DFT results

Compound; Symmetry; Theory; E_form [eV per atom]
Ni2Co3Rh; No. 156; PBEsol; 0.06